Simulation summary

compound  symmetry  case  observed  functional  remark  threshold energy for strong absorption (10 per micrometer) [eV]  589 nm reflectivity [%]  589 nm refractive index  absorption index k at 589 nm  193 nm refractive index  absorption index k at 193 nm
rhombohedral AgBiSe2  -  at 3 GPa  -  M11  -  5.729  26.34  3.108  0.000  6.702  2.805
SO3  #14  -  -  TASK  -  8.018  5.460  1.610  0.000  1.796  0.000
chalcopyrite AgAlSe2  I-42d  -  refractive index = 2.47 (chalcopyrite)  r²SCAN0  -  4.521  16.39  2.361  0.000  2.687  1.319
KAlSiO4  #82  -1.5% biaxial strain parallel to (001)  unstrained KAlSiO4 (kaliophilite): refractive index = 1.532 (at 589 nm, single tabulated index)  DFT (r2SCAN)  -  7.390  4.319  1.525  0.000  1.707  0.004
Ba2BiSbO6  R-3  -0.5% biaxial strain in the (0001) plane  -  hybrid DFT (HSE06)  -  4.000  13.21  2.142  0.000  1.957  0.824
Na2CdBr4 (sodium cadmium bromide)  #65  [001] axis strained by -2.25%, remaining dimensions unchanged  -  mTASK  -  5.949  5.557  1.617  0.000  2.024  0.299
SbNO2F6  #65  at 4 GPa  -  r²SCAN+D3(BJ)  -  4.967  5.563  1.617  0.000  1.760  0.144
thortveitite-type Mg2As2O7  C2/m  +2% uniaxial strain along [010]  -  hybrid DFT (HSE06)  -  6.534  6.713  1.699  0.000  2.026  0.131
AlHf2NbO8 (aluminum hafnium niobium oxide)  #119  -1.6% biaxial strain parallel to (001)  -  DD-RSH-CAM  -  6.663  10.36  1.949  0.000  2.399  0.095
MgTe (magnesium telluride)  #136  -0.5% [100] uniaxial strain  -  DFT (PBEsol)  -  3.300  21.03  2.694  0.000  1.412  2.333
BeCd3TeS3  Amm2  -  -  DFT (r2SCAN)  -  3.214  20.60  2.656  0.121  2.123  1.885
LiBi2NbO6  R3  R3 order with 71% unlike pairs  -  DFT (r2SCAN)  doubtful: a label or description may not fit the structure that was computed  3.517  19.18  2.558  0.000  2.377  1.598
HfSi3C4  #215  Imm2 configuration, 50% heteroatomic pairs  -  hybrid DFT (HSE06)  -  3.497  24.65  2.972  0.000  2.939  1.743
2H beta-GaSe  -  -  GaSe (phase not stated): refractive index = 3 (at 514 nm, coarsely rounded value)  TASK  -  3.856  19.91  2.612  0.000  1.834  1.865
Sr2SnO4 (strontium tin oxide)  #138  +1% [001] uniaxial strain  -  DFT (r2SCAN)  -  4.764  10.24  1.941  0.000  2.455  0.586
Cd4Hf3SnO12 (cadmium hafnium tin oxide)  #2  [001] axis strained by +3%, remaining dimensions unchanged  -  hybrid DFT (HSE06)  -  4.757  12.12  2.068  0.000  2.566  0.498